First-principles data

We ran ωB97X-D3(BJ) on the gas-phase protolysis RuCl4 + HBr → RuBrCl3 + HCl (remark: a ground state's spin is unsure) and found that its R_Ru–Cl (reacting bond in reactant 1) is 2.16 Å, its Mayer bond order of the first reactant's reacting ruthenium–chlorine bond is 1.10 and its Ru partial charge in the first reactant (Hirshfeld scheme) is 0.51 e.
We ran ωB97X-D3(BJ) on the gas-phase ligand exchange RuCl4 + GeH4 → RuHCl3 + GeH3Cl (remark: a ground state's spin is unsure) and found that its R_Ru–Cl (reacting bond in reactant 1) is 2.16 Å, its Mayer bond order of the first reactant's reacting ruthenium–chlorine bond is 1.10 and its Ru partial charge in the first reactant (Hirshfeld scheme) is 0.51 e.
When the reactant complex of the gas-phase ligand exchange RuCl2(CO)3 + Al(CH3)3 → Ru(CH3)Cl(CO)3 + Al(CH3)2Cl (singlet) is calculated with ωB97X-D3(BJ), the Ru-Cl internuclear distance for the bond broken in going from reactants to products is 2.34 Å, the ruthenium-chlorine bond order from Mayer analysis for the bond that the reaction breaks is 0.78, the Al-C internuclear distance for the bond broken in going from reactants to products is 1.98 Å, the aluminum-carbon bond order from Mayer analysis for the bond that the reaction breaks is 1.01, the Ru–C separation for the bond created by the reaction is 4.02 Å and the Mayer bond order of the Ru–C bond formed in the reaction is 0.00.